Computed values

optPBE-vdW predicts that InCdZn<sub>6</sub>Ca<sub>8</sub> (#65) (remark: doubtful: it includes the strain energy of another functional's geometry) has a formation enthalpy of -0.35 eV atom⁻¹.

HSE06 predicts that AuNaSe<sub>2</sub> (#12) (remark: doubtful: it includes the strain energy of another functional's geometry) has a formation enthalpy of -0.54 eV atom⁻¹.

HSE06 gives Cs2ScAlF4Cl4 (I4/mmm) a formation enthalpy of -2.88 eV atom⁻¹.

HSE06 predicts that B<sub>2</sub>PN (#122) has a formation enthalpy of -0.48 eV atom⁻¹.

PBEsol+D3 predicts that Na<sub>2</sub>HCl (#123) has a formation enthalpy of -1.03 eV atom⁻¹.

PBEsol predicts that GaSc<sub>2</sub>YN<sub>4</sub> (#1) (ordered P1 structure with 54% unlike-atom pairs) (remark: doubtful: it relaxed to a cell whose proportions differ from the given one's by over 8%) has a formation enthalpy of -1.46 eV atom⁻¹.

PBEsol predicts that HfZr4MoSi4 (P4/m) has a formation enthalpy of -0.90 eV atom⁻¹.

MACE-MPA-0 (machine-learned potential) predicts that MgCd2Sc6Pb3 (C2/m) has a formation enthalpy of -0.31 eV atom⁻¹.